Computed values

Ag₂MgSnTe₄ (silver magnesium tin telluride) in I4̄2m / r²SCAN+rVV10 / atomic volume: 33.1 A^3/atom
YWN2 in P-1, neutral W vacancy, W-rich / r²SCAN+rVV10 / defect formation energy: 0.76 eV
TiTaC2 in P4/mmm, (110) surface / r2SCAN / E_vac − E_F: 3.77 eV
(100)-oriented Ag₂C₃S₃ surface in P1̄ / r2SCAN / E_vac − E_F: 5.43 eV
CN₂Zn in I4̄2d / r²SCAN+rVV10 / E_f: -0.17 eV/atom
Sc4AsS2 in Cmcm, (001) surface / r2SCAN / E_vac − E_F: 3.37 eV
YCo2In in Pmma / r2SCAN (remark: the magnetic order is undecided) / largest atomic magnetic moment: 1.92 μ_B / magnetization: 0.00 T / unsigned degree of spin polarisation at E_F: 0.00 % / E(lowest non-FM order) − E(FM): -2 meV per magnetic atom
NiP₄Si₃ in I4̄2m / r2SCAN / E_f: -0.30 eV/atom
Zn₃Al₂Te₆ (zinc aluminum telluride) in R3, (022̄1) slab / r²SCAN+rVV10 / surface energy σ: 0.54 J/m^2
CaCu₄P₂ (calcium copper phosphide) in R3̄m, (101̄4) slab / r2SCAN / surface energy σ: 0.96 J/m^2
KTeF5 in Pbcm / r2SCAN / effective static dielectric constant seen by a point charge: 4.4
AgPS in Pnma / r²SCAN+rVV10 / bulk modulus B_0: 65 GPa
Pd₁₆B₃ (palladium boride) in C2/c, (010) slab / r2SCAN / E_vac − E_F: 5.02 eV
CrMn8Ni9Al18 in C2/m, (111) surface / r2SCAN / surface energy σ: 1.89 J/m^2
BPSi₂ in I2₁2₁2₁ / the study of doping limits (r²SCAN, against HSE06's band edges) / p-type Fermi level limit above E_v: 0.11 eV / E_C − E_F at the n-type doping limit: -0.27 eV
Al₆Ge₅ (aluminum germanide) in R3̄c / HSE06 / computed E_g^dir: 1.13 eV
CuAsTe in Pnma / HSE06 / computed band gap: 0.00 eV
C₂InLiO₆ in R3̄ / r2SCAN / atomic volume: 9.9 A^3/atom
Mg₄HgS₅ (magnesium mercury sulfide) in Cmc2₁ / r2SCAN / interband spacing to the next-higher band at the electron band edge: 0.94 eV / smallest separation ΔE_min to the next band for near-edge hole states: 0.00 eV / hole effective mass in the lightest direction: 1.58 mₑ / largest principal effective mass of holes: 31.97 mₑ / splitting between the spin-up and spin-down valence band maxima: 0.00 eV / separation ΔE between the top valence band and the next lower band at the hole band edge: 0.02 eV
Pd2Se in Pnma, (211) surface / r2SCAN / E_vac − E_F: 5.10 eV
GaAl₇N₈ (gallium aluminum nitride) in Cm / a calculation of effective masses (r²SCAN on HSE06's structure, without spin-orbit coupling) / absolute CBM offset between spin channels: 0.00 eV / interband spacing to the next-higher band at the electron band edge: 1.21 eV / smallest separation ΔE_min to the next band for near-edge hole states: 0.08 eV / hole effective mass in the lightest direction: 0.44 mₑ / largest principal effective mass of holes: 3.47 mₑ / splitting between the spin-up and spin-down valence band maxima: 0.00 eV
SrPt₄As₆ (strontium platinum arsenide) in C2/c / the study of doping limits (r²SCAN, against HSE06's band edges) / E_C − E_F at the n-type doping limit: -0.82 eV / p-type Fermi level limit above E_v: -1.08 eV / min(n-type doping limit below CBM, p-type doping limit above VBM): -1.08 eV
monoclinic Ga₂O₃, Cu_Ga / r²SCAN, against HSE06's band edges / defect donor level below the conduction band edge: 3.70 eV / E_A − E_V: 2.65 eV / deepest defect level measured from the nearest band edge: 1.53 eV
La₂Te (lanthanum telluride) in I4/mmm / r²SCAN+rVV10 / equilibrium crystal shape (ECS) elongation: 1.08 / equilibrium morphology flatness: 1 / percentage of total facet area from the dominant form in the equilibrium morphology: 39 % / weighted surface energy γ̄ (Wulff shape): 0.919 J/m^2 / energy of formation for a particle 5 nanometres in size: -1.008 eV/atom / Wadell sphericity of the Wulff polyhedron: 0.96
B₂H₂In₂K₂O₁₈P₄ in P1̄ / HSE06 / computed band gap: 6.32 eV
(0001)-oriented intermetallic MgTi₅Ga₃ surface in P6₃/mcm / r2SCAN / surface energy σ: 1.76 J/m^2
Ca₇Mg₂₄AlO₃₂ (calcium magnesium aluminum oxide) in Fmmm / r²SCAN0 / ρ: 3.56 g cm⁻³ / energy relative to competing phases: 143 meV atom⁻¹
MnFeAl in Pnma / r2SCAN / largest atomic magnetic moment: 3.33 μ_B / magnetization: 1.66 T / unsigned degree of spin polarisation at E_F: 35 % / E(lowest non-FM order) − E(FM): 98 meV per magnetic atom
(310)-oriented bcc Nb surface / r²SCAN+rVV10 / E_vac − E_F: 3.81 eV [experiment: work function = 4.18 eV (single crystal, (310) face, thermionic emission)]
ScIn₃S₆ (scandium indium sulfide) in R3̄ / r²SCAN+rVV10 / net spin moment: 0.00 μB/atom
O₈P₂SrTi in C2/c / r²SCAN+rVV10 / ρ: 3.53 g cm⁻³ / energy relative to competing phases: -11 meV atom⁻¹ / cohesion energy: 6.06 eV/atom [experiment: density = 3.492 g/cm³ (single crystal, 298 K, X-ray density, single-crystal X-ray diffraction)]
Zr₆N (zirconium nitride) in P3̄1m, (101̄0) slab / r²SCAN+rVV10 / surface energy σ: 1.88 J/m^2